{"formula": "bare α-Al2O3(0001)", "case": "surface Al atom (bonded to 3 O, and to F of the adsorbate; 0.3 Å above the adsorbate-free surface's top heavy atom; Al-O 1.68 to 1.78 Å, Al-adsorbate F 1.89 Å) beside intact adsorbed SF4, coverage 0.73 per nm²", "xc": "PBEsol ΔSCF on r2SCAN+rVV10 geometries", "remark": "its lab check passed, but had no case like this; partly dissociated, with a bond stretched by over 18%; its calibration, in a metal, may not carry over; at best metastable, as a reacted form is lower", "binding energy E_b of the aluminum 2p3/2 level with respect to the vacuum level of the surface without adsorbates (calibrated to one measured line) [eV]": 79.29}
{"formula": "pristine AlN(101̄0)", "case": "surface Al atom (bonded to 3 N, and to O of the adsorbate; level with the adsorbate-free surface's top heavy atom; Al-N 1.78 to 1.91 Å, Al-adsorbate O 1.82 Å) beside intact adsorbed Mo(CO)6, coverage 1.08 × 10¹⁴ cm⁻²", "xc": "PBEsol ΔSCF on r2SCAN+rVV10 geometries", "remark": "its lab check passed, but had no case like this; its calibration, in a metal, may not carry over; a bond of the surface opens", "binding energy E_b of the aluminum 2p3/2 level with respect to the vacuum level of the surface without adsorbates (calibrated to one measured line) [eV]": 77.54}